α-cristobalite SiO2(101) surface with 4.9 single silanol groups per nm², C atom (bonded to 3 H and C; one of 2 alike) of intact adsorbed AlMe2(OiPr), coverage 0.61 per nm² / r²SCAN+rVV10 / bond length C-H 1.09 Å / bond length C-C 1.52 Å / height above the adsorbate-free surface's top heavy atom 3.0 Å